DFT results

Crystal	Symmetry	Theory	Result
CaPt8P2	C2/m	DFT-r2SCAN	400–700 nm absorption cross section per volume of a sphere in water in the small-particle limit 17 μm²/μm³; 700–1350 nm absorption cross section per volume of a sphere in water in the small-particle limit 4.7 μm²/μm³
NaIn2VCl6	Pnnm	r2SCAN+U+rVV10	highest spin moment in any atom-centred sphere 1.74 μ_B; energy change from the most favourable altermagnetic order to the most favourable competing order -0.9 meV per magnetic atom
RbBiBeS3	P2_1/m	r2SCAN+rVV10	rubidium electric field gradient (Vzz) -3.60 ×10²¹ V/m²; Rb quadrupolar asymmetry parameter ηQ 0.56; magnitude of the Rb quadrupole coupling constant 11.6 MHz; position of the highest-frequency peak in the rubidium NQR spectrum 6.10 MHz; bismuth electric field gradient (Vzz) -12.1 ×10²¹ V/m²; Bi quadrupolar asymmetry parameter ηQ 0.47
BiCr2WO8	Cmmm	r2SCAN+U	n(Bi 6s) per atom summed over filled states 1.4; occupied Bi 6s band center relative to the Fermi level -8.85 eV; n(Bi 6p) per atom summed over filled states 1.1; occupied Bi 6p band center relative to the Fermi level -5.57 eV; n(Cr 3d) per atom summed over filled states 4.0; occupied Cr 3d band center relative to the Fermi level -2.87 eV
Ni2InGa2	P-3m1	DFT-r2SCAN	average Ni Bader charge -0.46 e; average In Bader charge 0.47 e; average Ga Bader charge 0.23 e
LaZnC	C2/m	DFT-r2SCAN	average La Bader charge 1.63 e; average Zn Bader charge -0.60 e; average C Bader charge -1.02 e
C18H14N4O6Zn	P-1	DFT-HSE06	theoretical direct band gap 2.16 eV; theoretical energy gap including spin-orbit interaction 2.14 eV
Y2IrCuC	P4/mmm	DFT-r2SCAN	wavelength of the dip in reflectivity 580 nm; reflectivity at the dip 41 %
RbCl8	C2/m	r2SCAN+rVV10	formation energy from the elements -0.62 eV per atom
K2Na2Eu4Ta2O13	C2/c	DFT-r2SCAN	n(Ta 5d) per atom summed over filled states 2.5; barycentre of the filled part of the Ta 5d band referenced to the valence band edge Ev -4.01 eV; n(O 2p) per atom summed over filled states 4.9; barycentre of the filled part of the O 2p band referenced to the valence band edge Ev -2.50 eV
La4Ir2Cu	C2/m	DFT-r2SCAN	reflectance (λ = 450 nm) 39 %; reflectance (λ = 550 nm) 45 %; reflectance (λ = 633 nm) 50 %; reflectance (λ = 650 nm) 51 %
Sc6MnSn2	P-62m	DFT-r2SCAN	avg. Im ε_inter for λ from 800 to 2500 nm 28
AmPO4	P21/c	DFT-r2SCAN	phosphorus electric field gradient (Vzz) -0.88 ×10²¹ V/m²; P quadrupolar asymmetry parameter ηQ 0.42
Zr3FeGe3	C2/m	DFT-r2SCAN	average Bader volume per Zr atom 15.6 Å3; average Bader volume per Fe atom 13.9 Å3; average Bader volume per Ge atom 21.2 Å3
PrBe13	Fm-3c	DFT-r2SCAN	average Pr Bader charge 1.37 e; average Be Bader charge -0.11 e
Ba3Al2N4	Pnna	DFT-r2SCAN	average Ba Bader charge 1.36 e; average Al Bader charge 2.43 e; average N Bader charge -2.23 e
CsCeAuTe3	Cmcm	DFT-r2SCAN	electronic band gap at the r2SCAN level without SOC 0.46 eV
Na3Tl3SnI8	R-3m	r2SCAN+rVV10	formation energy from the elements -0.96 eV per atom
Ag5In4	P-1	DFT-r2SCAN	interband imaginary permittivity ε″ at 3 eV 6.7; interband imaginary permittivity ε″ at 5 eV 2.8
Ca2Ta2O7	P2_1	r2SCAN shifted to the HSE06 gap	direct-transition absorption onset at α = 1 × 10⁴ cm⁻¹ 5.31 eV; theoretical blueshift of the absorption onset from the bandgap 0.38 eV; direct-transition absorption onset at α = 10 × 10⁴ cm⁻¹ 5.68 eV; direct-transition absorption coefficient α(589 nm) 0.00 per μm; ideal solar cell efficiency η (thickness L = 0.5 μm, direct absorption) 0.0 %
YZr5Zn6	Immm	DFT-r2SCAN	average Y Bader charge 1.42 e; average Zr Bader charge 1.09 e; average Zn Bader charge -1.14 e
Rb2BaP4O12	I-4	r2SCAN shifted to the HSE06 gap	RI at 589 nm (polarization ⊥ c) 1.55; c-axis refractive index at 589 nm 1.56
DyPd2Sn	Fm-3m	DFT-r2SCAN	minimum Dy–Pd interatomic distance 2.92 Å; minimum Pd–Sn interatomic distance 2.92 Å
Sc3Ga2Al4	C2/m	DFT-r2SCAN	minimum Ga–Al interatomic distance 2.53 Å; minimum Sc–Al interatomic distance 2.96 Å; minimum Sc–Ga interatomic distance 2.97 Å
W12SiB6	Im-3	DFT-r2SCAN	interband imaginary permittivity ε″ at 0.5 eV 114; interband imaginary permittivity ε″ at 0.75 eV 63; interband imaginary permittivity ε″ at 1 eV 40; interband imaginary permittivity ε″ at 1.25 eV 31; interband imaginary permittivity ε″ at 1.5 eV 30; interband imaginary permittivity ε″ at 2 eV 25
Li2Fe(AsO4)(CO3)	P21/m	r2SCAN+U	average Li Bader charge 0.93 e; average Fe Bader charge 1.96 e; average C Bader charge 2.36 e; average As Bader charge 2.87 e; average O Bader charge -1.29 e
Sr3Ir2In3	Cmcm	DFT-r2SCAN	hyperbolic bandwidth 0.00 eV; avg. Im ε_inter for λ from 800 to 2500 nm 33
MgZrSb2	Imm2	DFT-HSE06	theoretical VBM–CBM gap 0.00 eV
BiCo2BP2O10	P21/m	r2SCAN+U	C44 61.4 GPa; C55 60.7 GPa; C66 58.7 GPa; C15 -17.0 GPa; C25 20.6 GPa; C35 12.1 GPa
TbNi2Sb2	P4/nmm	DFT-r2SCAN	average Bader volume per Tb atom 18.1 Å3; average Bader volume per Ni atom 15.1 Å3; average Bader volume per Sb atom 23.7 Å3
RbNaB2Br8	R-3	r2SCAN+rVV10 shifted to the HSE06 gap	direct-transition absorption onset at α = 1 × 10⁴ cm⁻¹ 5.97 eV; theoretical blueshift of the absorption onset from the bandgap 0.05 eV; direct-transition absorption onset at α = 10 × 10⁴ cm⁻¹ 6.27 eV; direct-transition absorption coefficient α(589 nm) 0.00 per μm; ideal solar cell efficiency η (thickness L = 0.5 μm, direct absorption) 0.0 %
Mg2CdZn2S5	I-4m2	DFT-HSE06	theoretical direct band gap 3.38 eV; theoretical energy gap including spin-orbit interaction 3.36 eV